When PtBaK2O4 (space group I-4m2, #119) is calculated with optB88-vdW, the formation energy is -1.73 eV per atom.
We ran revPBE0 on KLiO (space group P4/nmm) and found that its calculated band gap is 5.41 eV.
We ran MACE-MPA-0 (machine-learned potential) on CrMoN (space group P4/nmm, #129) (on the lattice of NbCrN) (remark: without LO-TO splitting) and found that its highest zone-center phonon is 509 cm⁻¹.
We ran DFT-r2SCAN on Sr2Ca2Mg2AsP3 (space group Cm) (+1.5% shear strain between [001] and [010]) (remark: without LO-TO splitting) and found that its highest zone-center phonon is 344 cm⁻¹.
When Cd4MgSe4S (space group P1, #1) is calculated with DFT-HSE06, the highest zone-centre vibration of the computed cell is 322.2 cm⁻¹ and the energy of mixing from MgCd4S5 and MgCd4Se5 in the I-4 structure is 1.076 meV/atom.
We ran DFT-PBEsol on Tl2NaKI4 (space group P2/m, #10) and found that its volume is 39.6 Å³ per atom.
When CuAg (space group R-3m, #166) is calculated with PET-OMAD-S (machine-learned potential), the shear modulus (Hill average) is 41.45 GPa, the Young's modulus (Hill average) is 112.6 GPa, the elastic constant C11 is 200.6 GPa, the elastic constant C12 is 104.0 GPa, the elastic constant C13 is 92.01 GPa and the elastic constant C33 is 209.6 GPa.
When CaSiP2O8 (space group C2/m, #12) is calculated with DFT-PBEsol (remark: without LO-TO splitting), the highest zone-center phonon is 1208 cm⁻¹.
We ran DFT-PBEsol on Ta2Ti2C3 (space group C2/m, #12) and found that its bulk modulus is 236 GPa.
When V3Ta2HfC6 (space group P4/mmm, #123) is calculated with r2SCAN+D3(BJ)-ATM, the formation energy is -0.64 eV per atom.
When BeMg3Se4 (space group P-43m, #215) is calculated with AM05 (remark: doubtful: it includes the strain energy of another functional's geometry), the energy of mixing from MgSe and BeSe in the F-43m structure is 44.91 meV/atom.
We ran AM05 on AlSc4YN6 (space group Pmmm, #47) (remark: doubtful: it includes the strain energy of another functional's geometry) and found that its formation energy is -1.70 eV per atom.
We ran DFT-PBEsol on FrLiHgS2 (space group I-4m2) and found that its formation energy is -0.92 eV per atom.
When Zn2CdSe3 (space group I212121) is calculated with PET-OMat-S (machine-learned potential), the formation energy is -0.53 eV per atom.
We ran r2SCAN+rVV10+SOC on TaIr5 (space group Cmmm) (+1.5% biaxial strain in the (001) plane) and found that its volume is 14.8 Å³ per atom.
When VTe2 (space group P-6m2) (+2% biaxial strain in the (0001) plane, other dimensions held) is calculated with rVV10 (remark: without LO-TO splitting), the highest zone-center phonon is 262 cm⁻¹.
We ran MACE-MPA-0 (machine-learned potential) on Ga6InP7 (space group R3m, #160) (+2% biaxial strain in the (0001) plane) and found that its volume is 22.3 Å³ per atom.
When Au4SnSiBi4 (space group Pm, #6) (+0.75% biaxial strain in the (001) plane) is calculated with DFT-PBEsol, the density of states within about 0.2 eV of the Fermi level is 0.475 states/eV per atom, the energy relative to the unstrained cell is 0.477 meV/atom and the mean in-plane stress, positive in tension is 0.403 GPa.
When Al3P2Sb (space group I-4m2, #119) (+1% uniaxial strain along [001]) is calculated with DFT-PBEsol, the calculated smallest direct gap is 1.121 eV.
When NSe2O (space group P-1) (at 1 GPa) is calculated with r2SCAN+D3(BJ), the lowest optical phonon at the zone centre (negative if imaginary) is 41.74 cm⁻¹.
When Fe4W (space group Fmmm, #69) is calculated with DFT-PBEsol (remark: doubtful: it relaxed to a cell whose proportions differ from the given one's by over 8%), the magnetic moment is 1.67 μB per atom.
We ran DFT-r2SCAN on MgGe2Zn4O7 (space group R3m, #160) and found that its volume is 13.0 Å³ per atom.
We ran DFT-r2SCAN on Li2RbCs3P2 (space group Pm, #6) (+1.5% uniaxial strain along [100]) (remark: without LO-TO splitting) and found that its highest zone-center phonon is 505 cm⁻¹.
When GaInNa2Te4 (space group I-4, #82) is calculated with PET-OMAD-S (machine-learned potential), the lowest optical phonon at the zone centre (negative if imaginary) is 26.51 cm⁻¹.